Calculated properties

amorphous InGaZnO4, O atom (neighbours Ga at 1.86 Å (which has 4 O), Ga at 1.87 Å (4 O), Ga at 2.05 Å (5 O), Zn at 2.17 Å (4 O)), defect-free, quenched sample 7 by LAK ΔSCF on r2SCAN geometries (remark: not checked against measurements; a learned potential made the glass) → ΔBE(O 1s) relative to the O mean in the defect-free film 0.73 eV